First-principles data

According to WC, CaSnS2 [P4/mmm] (remark: doubtful) has an energy per atom referenced to the P21/m structure of -23.36 meV atom⁻¹.